Simulation summary

Formula & Symmetry & System & Method & Remark & Result \\
\hline
Co substituting for Al at the coincidence interface of Al-terminated θ-CuAl2(001) with Ti(0001) & - & one solute per 1.08 nm² of interface, lattice-matched at 3:15 surface cells with a 15° twist, mismatch strain of 0.1% and -3.6% taken up by Ti & r2SCAN meta-GGA & not checked against measurements; an idealized interface, with no sites tried inside the Ti; the partner has distorted; may depend strongly on the coverage; the host has moments that may be an artifact; the interface was relaxed in a higher electronic state; the conductor would break within itself first; the fracture surfaces are metastable & free surface segregation energy, bulk CuAl$_{2}$ substitutional site → CuAl$_{2}$ fracture surface (negative when surface-bound) -0.34 eV \\
Mo (molybdenum) & Im$\bar{3}$m & ordered alloy with arsenic at a site fraction x = 1/16 on the molybdenum sublattice, uncharged Mo$_{15}$As ordered cell, symmetry Pm-3m & r2SCAN meta-GGA & - & mean a-axis lattice parameter in terms of the host cell 3.145 Å \\
surface-hydroxylated m-ZrO$_{2}$($\bar{1}$11) (4.5 OH_br/nm²) & - & C atom (bonded to 2 H, C and Al; C-C 1.53 Å, C-Al 2.01 Å) of intact adsorbed AlEt3, areal coverage of 0.75 per square nanometer & PBEsol ΔSCF on r²SCAN+rVV10 geometries & not checked against measurements; a bond of the surface opens & ΔE$_{B}$(C 1s) with C bonded to 2 H, C and Al in gas-phase AlEt3 as zero -1.66 eV \\
pristine monoclinic HfO$_{2}$(001) & - & Cl atom (in Cl3Si; bonded to Si, and to Hf of the surface) of reacted SiCl4 (split into Cl3Si (on Hf and O) and Cl (on Hf)), areal coverage of 0.95 per square nanometer & r²SCAN+rVV10 & the surface is metastable, as it has a lower form; includes a rearrangement of the slab; other products may be lower & bond distance R(Cl–Si) 2.08 Å; Cl–Hf bond length to the surface 2.91 Å; height above the topmost non-hydrogen atom of the adsorbate-free surface 1.7 Å \\
wurtzite AlN & P63mc & Si on Al's site next to Zr on Al's site, charge 0, spin 1, about C1 symmetry, nucleus: Al with 4 N at 1.84 to 1.90 Å, 3.22 Å from the atom with the most spin & PBEsol on HSE06 geometries & the isotropic part lacks core polarization & ²⁷Al isotropic hyperfine coupling constant 11.5 MHz; ²⁷Al dipolar hyperfine coupling b (A$_{∥}$ = a$_{iso}$ + 2b) 0.71 MHz \\
a 2-atom Rh cluster on bare IrO2(110) & - & unreacted with the surface & r²SCAN+rVV10 & this method missed its lab check; may include a change of the surface itself; the thin slab distorts & ΔE(upright or heaped − flat-lying) 3.63 eV \\
OH-terminated α-cristobalite SiO$_{2}$(101) with 4.9 single Si-OH groups per nm² & - & band of the bend of OH bonded to Si (mixed with the Si-O stretch of OH bonded to Si; motion of the slab's own bonds; the highest in wavenumber of 3 such; one mode per cell) at the reacting site after the step Ta-O-H* + HfCl4 → Ta-O-HfCl3* + HCl (earlier: TaCl5 binds at O-H and loses Cl as HCl, then H2O replaces the grafted group's Cl with OH, releasing HCl (four times)), A$_{cell}$ = 1.6 nm² & rev-vdW-DF2 & such values missed their lab check in r2SCAN+rVV10; the product may have lower forms & harm. freq. 995 1/cm \\
MgZnO$_{2}$ (Pmc2₁) with 3.12% Nb on the Zn site, 6.6×10²⁰ Nb atoms/cm³ & - & ordered alloy, periodically repeated neutral dopants, lattice constants fixed at the undoped r2SCAN values, no SOC & LAK on r²SCAN geometries & the same calculation in HSE06 missed its lab check & computed bandgap shift of the undoped host with the same number of added electrons and a uniform compensating background -0.004 eV; optical gap widening in a charged cell of the undoped host with as many extra electrons and a uniform positive background 0.742 eV; electron optical mass in the jellium-doped pure host at equal carrier density 0.440 m_e; Drude plasma frequency of the pristine host with the same electron concentration and a uniform compensating background 1.44 eV \\
vacant O site near the boundary between non-crystalline ZrO$_{2}$ and non-crystalline Al$_{2}$O$_{3}$ & - & 5.2 Å from interface 1 on the amorphous Al$_{2}$O$_{3}$ side & TASK & one site in one model; a metastable level in HSE06; a nearby site is lower; a lower state of another sort isn't counted; a lower structure may be missing; the same calculation in HSE06 missed its lab check & (+2/+1) charge transition level above the a-ZrO$_{2}$ VBM 2.35 eV \\
Ge (germanium) & - & platinum in an interstitial position, zero net charge & HSE06 hybrid DFT & from a small supercell, whose images affect the defect strongly & Pt–Ge interatomic distance (6 closest Ge neighbours) 2.50 Å \\
bixbyite indium(III) oxide & Ia$\bar{3}$ & cadmium dopant on an indium site, charge 0, spin 1/2, on the In site with 6 O at a mean 2.19 Å, about C2 symmetry, nucleus: In with 6 O at 2.13 to 2.24 Å, 2.24 Å from the atom with the most spin, mean of 2 alike & DD-PBE0 on HSE06 geometries & the isotropic part lacks core polarization & Fermi contact hyperfine parameter a of ¹¹⁵In -70.6 MHz; ¹¹⁵In dipolar hyperfine coupling T (A∥ = A$_{iso}$ + 2T) 0.37 MHz \\
reaction cyclo[C(CH2CH3)CH2CH2CHCH]* → EtCpH* + H* on Al-terminated Ni2Al3(10-11) & - & EtCpH: 1-ethylcyclopentadiene & rev-vdW-DF2 & not checked against measurements & ΔE$_{rxn}$ (species adsorbed separately) 0.03 eV \\
rutile stannic oxide & P4$_{2}$/mnm & complex formed by hydrogen in an interstitial position and a gallium dopant on a tin site, charge +1, spin 1/2, about C1 symmetry, nucleus: Sn with 6 O at 2.02 to 2.18 Å, 2.18 Å from the atom with the most spin & HSE06 hybrid DFT & the isotropic part lacks core polarization & smallest-magnitude ¹¹⁹Sn A-tensor principal component 99.7 MHz; ¹¹⁹Sn HFC tensor principal value (second largest in magnitude) 106 MHz; largest-magnitude principal value of the ¹¹⁹Sn hyperfine tensor 121 MHz \\
MoN (molybdenum mononitride) & Pnma & interstitial fluorine ($\mathrm{F_{i}}$) diffusion, fastest direction: [010] & PBEsol + harmonic transition-state theory on rescaled r²SCAN geometries and vibrations & not checked against measurements; the small cell strains the saddle, raising its energy; most of the impurity would be trapped at vacancies, so a measured diffusivity would be lower & log₁₀[D(100 °C)/(m² s⁻¹)] -30.5; log₁₀[D(400 °C)/(m² s⁻¹)] -19.8; log₁₀[D(800 °C)/(m² s⁻¹)] -14.8; activation energy for diffusion from the Arrhenius slope at 400 °C 1.79 eV; base-10 logarithm of the Arrhenius prefactor for diffusion in m²/s at 400 °C -6.4 \\
Ti(C6H6)2 adsorbed on Si/Ti-terminated Ti5Si3(0001) & - & - & rev-vdW-DF2 & - & ΔE$_{ZPE}$ upon adsorption -0.03 eV; Bader charge on the adsorbate (net) -0.60 e; work function change upon adsorption at one adsorbate per 1.44 nm² -1.30 eV; highest harmonic vibrational frequency of the adsorbate 3128 1/cm \\
amorphous In-Ga-Zn oxide (In:Ga:Zn = 1:2:1) & - & Ga atom (bonded to 4 O; 3.50 Å from the defect) at an O vacancy holding one H (charge -1; as H on metal; the missing O was bonded to 1 In, 1 Ga and 1 Zn; nearest metals In at 1.6 Å, Zn at 1.9 Å, Ga at 2.1 Å, Ga at 3.1 Å and Ga at 3.3 Å) & LAK on r²SCAN geometries & such values missed their lab check; a learned potential made the glass; it may ionize in a larger cell; metals trap two of the electrons, and in HSE06 such forms are almost never as stable as charge +1; includes a lasting rearrangement of the glass; the sign means little, as η is near 1 & ⁷¹Ga QCC (C_Q) 13.5 MHz \\
ferroelectric orthorhombic (Pca2_1) ZrO$_{2}$ (001) film sandwiched between short-circuited SrO-terminated SrVO$_{3}$(001) electrodes & - & 8 cation layers thick, cubic perovskite SrVO$_{3}$ electrodes strained to the film, abrupt single-domain model, P relative to cubic fluorite & PBEsol with a finer k-mesh on r²SCAN+rVV10 geometries & the same calculation in HSE06 missed its lab check; the electrode is strained by up to 6.3%; sensitive to spin & n-type Schottky barrier with polarisation pointing away from the interface 1.22 eV; Schottky barrier for electrons Φ$_{Bn}$ (P toward the contact) 1.81 eV; hole barrier height for polarization directed toward the interface 2.03 eV \\
zinc blende silicon carbide & - & copper dopant on a carbon site, defect charge +2, spin moment 1 μ$_{B}$, phonon-electron scattering not included & PBEsol (partly with r²SCAN force constants) + T-matrix and Boltzmann transport & the same calculation in r2SCAN missed its lab check on dopants that give free carriers; the defect's scattering is probably a little low; leaves out scattering by the defect's spin or reorientation; may not be converged in the phonon mesh; rough, as its electronic state depends on the k-points; sensitive to a small gap between the defect's levels & phonon thermal conductivity at 300 K and a defect density of 1 × 10¹⁷ cm⁻³ 479 W m-1 K-1; lattice thermal conductivity (LTC) with 1 × 10^18 defects/cm^3 at T = 300 K 451 W m-1 K-1; k$_{L}$ (300 K, defect conc. 1e19 cm⁻³) 329 W m-1 K-1; κ$_{L}$ at 300 K with 1 × 10²⁰ defects/cm³ 135 W m-1 K-1 \\
oxygen vacancy near the interface of silicon (111) with SiO$_{2}$ & - & 2.2 Å into a-SiO$_{2}$ from interface 2, 2 Si neighbors, E$_{F}$ = E$_{VBM}$(Si), O$_{2}$ molecule reference & HISS & one site in one model; the carrier is trapped on other atoms nearby; its rebonding leaves an atom further out short of a bond; not checked against measurements & formation energy of the +1 charge state 6.16 eV \\
diamond(111), with one H on each top C atom, after adsorbing 9.1 O per nm² & - & 0.88 nm² cell & r²SCAN+rVV10 & - & ⟨q$_{Bader}$⟩ before modification, surface C sites taking up 1 added O 0.02 e; final-state mean Bader charge of surface carbon bonded to 1 added O 0.47 e; mean interatomic distance, prior to modification, along the C–C back bonds that stay intact, for surface C binding 1 added O 1.532 Å; mean C–C back-bond length after modification, intact back bonds of surface C bonded to 1 added O 1.539 Å \\
interstitial O near the interface of amorphous Al2O3 on amorphous In3GaZn2O8 & - & 2.8 Å into the amorphous In3GaZn2O8 from interface 1, bonded to 1 In + 1 O + 1 Zn at charge +2, bonded to 1 Al + 2 In + 1 Zn at charge -2 & HSE06 hybrid DFT & one site in one model; not converged with the cell's size; this method missed its lab check & effective U for charge state +1 1.32 eV \\
C on Si's site with added H near the interface of nitrided SiO2 on 4H-SiC(11-20) & - & 2.3 Å on the 4H-SiC side of interface 1 & r2SCAN meta-GGA & one site in one model; the passivant doesn't stay bonded at the defect; not checked against measurements & passivation energy E$_{pass}$ vs. H$_{2}$ molecules at E$_{F}$ = E$_{v}$ + E$_{g}$/2 of 4H-SiC (exothermic if negative) -0.25 eV \\
CH$_{2}$N on Ru/Si-terminated RuSi(110) (CsCl type) with 14.4 Si/nm² precoverage & - & lateral cell area: 0.97 nm² & r²SCAN+rVV10//rev-vdW-DF2 & the same calculation in rev-vdW-DF2 missed its lab check on clean surfaces & formation energy E$_{f}$ with respect to gaseous CH$_{4}$, NH$_{3}$ and H$_{2}$ 0.61 eV; weakening of adsorption relative to the clean surface (positive if weaker) -0.57 eV \\
isolated Cr adatom at the A step of stepped Ag(111) (square microfacet) & - & - & RPBE & the same calculation in r2SCAN+rVV10 missed its lab check on barriers & hop barrier on the terrace at the top of the step 0.043 eV; diffusion barrier for hopping along the lower step edge 0.252 eV; step-descent barrier by hopping, from the upper step edge 0.391 eV; saddle-point energy for hopping down the step relative to the terrace-diffusion saddle point 0.362 eV; downhill exchange barrier at the step, from the upper edge 0.209 eV; ΔE$_{ES}$ for the exchange mechanism, E$_{TS}$(descent) − E$_{TS}$(terrace) 0.181 eV \\